Simulation summary

## a-Si3N4 surface bearing 4.3 NH2 groups and 4.3 NH groups per nm², bis(ethylcyclopentadienyl)ruthenium adsorbed on a full inhibitor layer of butylamine (bound by BuNH2 → C4H11N*; 1.7 per nm²), less one molecule per cell,, A = 1.16 nm², P = 10 Pa
transition-state theory on ωB97M-V//r2SCAN+rVV10 results
remark: not checked against measurements; one patch of a glass that a learned potential made; the slab has a lower form; with estimated vibrations
log10(θ) at adsorption-desorption equilibrium for the intact molecule, 250 °C, reactions ignored: -3.7

## Hf(NH)I adsorbed on HfN(100) exposing both Hf and N atoms
r2SCAN+rVV10//rev-vdW-DF2 results
remark: the same calculation in rev-vdW-DF2 missed its lab check; the program warned about an electronic state
ΔEf [Hf(s), HI(g), NH3(g), H2(g) reference]: -3.78 eV

## ZrN (space group Fm-3m), Cl randomly substituted for N, 24% of N sites, equivalent to 12.0 per 100 total lattice sites
GGA-PBEsol results
density of states at the Fermi level: 0.39 states/(eV atom)

## EtCpH adsorbed on Al/Ni-terminated NiAl(110), EtCpH: 1-ethylcyclopentadiene
optB88-vdW//rev-vdW-DF2 results
remark: the same calculation in rev-vdW-DF2 missed its lab check on binding energies
Gibbs adsorption energy within the harmonic approximation at 200 °C and 10 Pa: 0.57 eV
Gibbs adsorption energy within the harmonic approximation at 300 °C and 10 Pa: 0.85 eV
Gibbs adsorption energy within the harmonic approximation at 400 °C and 10 Pa: 1.12 eV

## polar o-phase (Pca21) Hf0.5Zr0.5O2 (111) film with 5 layers of metal ions and vacuum on both sides, polar along c, Hf and Zr ordered in alternate layers, after adsorption of 3 NH3 on each face of the 45 Å² cell
r2SCAN+rVV10 results
remark: not checked against measurements
average bond length d_avg in cation layer 1 counted from the face on the positive side of the polarization: 2.136 Å
average bond length d_avg in cation layer 2 counted from the face on the positive side of the polarization: 2.133 Å
average bond length d_avg in cation layer 3 counted from the face on the positive side of the polarization: 2.133 Å
average bond length d_avg in cation layer 4 counted from the face on the positive side of the polarization: 2.134 Å
average bond length d_avg in cation layer 5 counted from the face on the positive side of the polarization: 2.146 Å

## gas-phase reaction VI4 + H2O → VI3(OH) + HI
transition-state theory on PBE0-D3(BJ) results
remark: not checked against measurements; the barrier from the reactants' complex may be much higher
log10 of the rate per molecule in s⁻¹ at a co-reactant partial pressure of 100 Pa and 200 °C: -1.2
log10 of the rate per molecule in s⁻¹ at a co-reactant partial pressure of 100 Pa and 300 °C: -0.4
log10 of the rate per molecule in s⁻¹ at a co-reactant partial pressure of 100 Pa and 400 °C: 0.2

## Ge(111) surface with each outermost Ge atom capped by one H atom, surface Ge atom (bonded to 4 Ge; 0.8 Å below the surface's top heavy atom; one of 9 alike)
r2SCAN on r2SCAN+rVV10 geometries results
net Bader charge of the germanium atom in the ground state: 0.00 e
Ge Bader charge (core-hole state, incl. hole charge): -0.36 e

## amorphous HfO2 with 6.7 OH per nm², (cyclopentadienyl)tris(dimethylamido)hafnium adsorbed on a full inhibitor layer of trichloro(propyl)silane (bound by Si(nPr)Cl3 + H* → SiC3H7Cl2* + HCl; 2.5 per nm²), 1.19 nm² cell, gas at 10 Pa
transition-state theory on HSE06-D3(BJ)//r2SCAN+rVV10 results
remark: not checked against measurements; one patch of a glass that a learned potential made; with estimated vibrations
log10(θ) at adsorption-desorption equilibrium for the intact molecule, 250 °C, reactions ignored: -7.5

## (110) surface of silicon covered by hydrogen atoms, band of the bend of GeH bonded to three Si (2 modes per cell) at the reacting site before the step H* + H* → H2(g) (at two bonded surface atoms (Si-H and Ge-H)), in-plane cell area of 1.3 nm²
r2SCAN+rVV10 results
intensity-weighted ⟨ν̃_harm⟩: 581 cm^-1
harmonic vibrational frequency upon H-to-D isotopic substitution: 417 cm^-1

## gas-phase reaction ZnH(OH) → Zn(OH) + H
PBE0-D3(BJ) results
Zn-H bond length to the leaving ligand in the reactant: 1.496 Å
Σ(Wiberg-Mayer bond orders) to the leaving ligand: 0.68
reciprocal of the compliance constant of the bond that breaks: 244 N/m
Σq_Bader over the atoms of the leaving ligand, reactant state: -0.30 e
ΔE_elec for dissociation into unrelaxed fragments: 342 kJ mol⁻¹

## surface dissociation step C2H6(ad) → 2 CH3(ad) on ruthenium(0001)
RPBE//rev-vdW-DF2 results
remark: the reactant is unbound in this method, so this means little
forward barrier Ea,fwd, referenced to the adsorbed reactant: 2.46 eV

## gaseous FeCp(CO)2, name: dicarbonyl(cyclopentadienyl)iron
ωB97X-D3(BJ) results
ZPE: 2.791 eV

## the reaction CHCHCH* → C2H2* + CH* on Al/Rh-terminated RhAl(110)
optB88-vdW//rev-vdW-DF2 results
remark: not checked against measurements
ΔrE for separately adsorbed species: 0.13 eV

## isolated system of one neutral vanadium atom and one neutral zirconium atom, pair energy minus the sum of the isolated-atom energies, lowest state found
scalar-relativistic LDA results
remark: not checked against measurements
energy relative to the separated atoms at R = 1.2 Å: 34.68 eV
energy relative to the separated atoms at R = 1.3 Å: 18.36 eV
energy relative to the separated atoms at R = 1.4 Å: 8.237 eV
energy relative to the separated atoms at R = 1.5 Å: 2.175 eV
energy relative to the separated atoms at R = 1.6 Å: -1.508 eV
energy relative to the separated atoms at R = 1.8 Å: -4.512 eV

## 4H-SiC (space group P63mc), interstitial C next to interstitial C, 4H polytype, charge +2, Cs symmetry, local vibrational mode: the 3rd highest of 4
HSE06 at r2SCAN's lattice results
harmonic vibrational frequency: 1126 cm^-1

## gaseous PtCl3⁺, singlet, cation of: platinum trichloride
r2SCAN-D4//ωB97X-D3(BJ) results
relative electronic energy of the triplet (singlet = 0): 0.05 eV

## first Si-N hydrolysis intermediate (silicon nitride cluster model SiF3-NHSiH3, H2SO4-assisted, aqueous), 3 further explicit waters, etchant at 1 mol/L, its parts already together, associative path; at this point: adduct
B3LYP-D4/C-PCM results
Si(central)–N(leaving) bond length: 1.740 Å
Si–O distance to the incoming group: 1.721 Å
angle between the newly bound group and the leaving group at the reaction center: 121 °

## an isolated pair of neutral Li and Br atoms, lowest electronic state found, relative to the separate atoms
scalar-relativistic Hartree-Fock results
remark: not checked against measurements
energy relative to the separated atoms at R = 1.4 Å: 4.019 eV
energy relative to the separated atoms at R = 1.5 Å: 1.454 eV
energy relative to the separated atoms at R = 1.6 Å: -0.324 eV
energy relative to the separated atoms at R = 1.8 Å: -2.317 eV

## gas-phase electron-impact dissociative ionization SiCl3(OSiH3) + e⁻ → Cl⁺ + SiCl2(OSiH3) + 2e⁻
ωB97M-V//ωB97X-D3(BJ) results
remark: not checked against measurements
0 K thermochemical threshold energy: 17.88 eV

## gas-phase dissociation Si(OH)2(OEt)2 → Si(OH)(OEt)2 + OH
ωB97M-V//ωB97X-D3(BJ) results
remark: not checked against measurements
D_0: 5.94 eV

## clean molybdenum (110) surface, ordered monolayer of the alkyne C8H6 (R-C≡CH → RCC* + ½ H2, R = phenyl)
optB88-vdW on rev-vdW-DF2 geometries results
remark: this kind of calculation missed its lab check
energetically most favorable coverage on a per-molecule basis (out of 3.58, 4.09 and 4.77): 3.58 molecules/nm²

## electron-impact fragmentation of CuHF gas into the cation CuH⁺ and the atomic anion F⁻
PBE0-D3(BJ)//ωB97X-D3(BJ) results
remark: not checked against measurements
0 K thermochemical threshold energy: 9.47 eV

## aqueous Si-O scission with the H3PO4/H3O⁺ pair as the etchant (Si(OH)2F-OSiH3 cluster for SiO2), explicit solvation by 3 extra waters, 1 molar etchant in preassociated form, associative channel
r2SCAN-D4/SMD//B3LYP-D4 results
remark: this method missed its lab check
complexation free energy at 25 °C (reactant complex minus separated reactants): 16.5 kJ mol⁻¹
ΔG_TS1 relative to the sum of the isolated reactants (Si–O bond making, T = 25 °C): 39.6 kJ mol⁻¹
relative Gibbs energy of intermediate 1 (adduct, 25 °C, separated reactants = 0): 18.6 kJ mol⁻¹
ΔG(separated reactants → adduct Int2) at 25 °C: 56.4 kJ mol⁻¹
ΔGPC relative to isolated reactants (T = 25 °C): 22.7 kJ mol⁻¹

## a single Cu adatom on Cu(111) with Ni in a quarter of its top layer
r2SCAN+rVV10 results
remark: the added element's arrangement is assumed
shortest adatom–Ni bond length at the global-minimum site: 2.28 Å
vertical distance above the outermost atom of the clean surface, at the minimum-energy site: 1.77 Å
Bader charge at the most stable site: 0.06 e
absolute value of the Hirshfeld-projected spin moment on the adatom, most stable site: 0.00 μB

## amorphous In-Ga-Zn oxide (In:Ga:Zn = 2:1:2), Zn atom (bonded to 5 O at 1.93 to 2.23 Å), defect-free, quenched sample 3
r2SCAN with semicore states results
remark: such values missed their lab check; a learned potential made the glass
⁶⁷Zn C_Q: 36.5 MHz

## hydrogenated amorphous silicon carbonitride (SiCN:H) with 21% H (modelled as Si46N32C26H28), one H2 molecule, at one cell's lowest site, centred 2.6 Å from the nearest atom of the undisturbed glass, closest contact H to H 2.51 Å
r2SCAN+rVV10 results
remark: not checked against measurements; the glass is a bond-switching model; for the intact gas, which may also react with the glass
binding energy of the dissolved species in the host (free gas as zero, negative if bound): -0.16 eV
vibrational zero-point contribution to the solution energy E_sol: 0.07 eV

## LuNiSn4 (space group Cmmm), relaxed using the r2SCAN functional, a the shortest axis and b the longest
r²SCAN results
product of bulk resistivity and electron mean free path for current along a, with constant mean free path: 13.3 ×10⁻¹⁶ Ω m²
resistivity–mean free path product for transport along b, constant-λ approximation: 52.3 ×10⁻¹⁶ Ω m²
ρλ along the c axis at constant λ: 17.2 ×10⁻¹⁶ Ω m²
resistivity × mean free path (constant MFP, based on direction-averaged conductivity): 19.7 ×10⁻¹⁶ Ω m²

## amorphous In-Ga-Zn oxide (In:Ga:Zn = 5:1:6), In atom (bonded to 5 O; 3.82 Å from the defect) at an O vacancy holding one H (charge -1; as H on metal; the missing O was bonded to 2 In and 2 Zn; nearest metals In at 1.6 Å, In at 1.9 Å, In at 2.5 Å, Zn at 2.5 Å and Zn at 2.8 Å)
HSE06 on r2SCAN geometries results
remark: such values missed their lab check, which had only other elements; a learned potential made the glass; it may ionize in a larger cell; metals trap two of the electrons, and in HSE06 such forms are almost never as stable as charge +1; includes a lasting rearrangement of the glass
C_Q(¹¹⁵In): 246 MHz

## TiSi2 (space group Fddd), (113) surface, outer planes as cut: Si/Si/Ti/Ti at depths of 0.0/0.6/0.8/1.4 Å, axes: 4.8 × 8.3 × 8.5 Å
RPBE//rev-vdW-DF2 results
remark: not checked against measurements
electron work function: 4.39 eV
experiment: TiSi2 (Fddd): work function 4 eV

## amorphous InGaZnO4 bearing 6.9 OH per nm², with adsorbed NH3, undissociated, 0.86 molecules/nm²
r2SCAN+rVV10 results
remark: one small patch, and a learned potential made the glass; the surface is metastable, as it has a lower form
min. d(N–Ga), adsorbate N to surface Ga: 2.12 Å
d_min(H···O) for N-H···O hydrogen bonds donated by the adsorbate: 1.87 Å
largest-magnitude change in N-H bond length on adsorption (signed): 0.014 Å

## reaction Ge(GeH3)2F-GeH3 + H2O (Ge-Ge cleavage, aqueous, Ge cluster model), in neat water with 3 additional explicit waters, direct route without adduct formation
ωB97M-V/C-PCM//B3LYP-D4 results
remark: this method missed its lab check; the change with temperature is unreliable; a lower path may exist; ωB97M-V's barriers for Ge and SiGe are far above those from measured etch rates
log10 of the Eyring rate constant per bond (s⁻¹) in pure water at 80 °C: -12.4
log10 of the Eyring rate constant per bond (s⁻¹) in pure water at 160 °C: -9.2

## formation of SiH3F and SiH2(OH)2 from H2O and SiH2(OH)(SiH2F) in aqueous solution, in pure water, 1 M undissociated molecules, continuum solvation only
PBE0-D3(BJ)/SMD//B3LYP-D4 results
remark: checked against only a few measurements
Gibbs free energy of reaction at 25 °C: -107.3 kJ mol⁻¹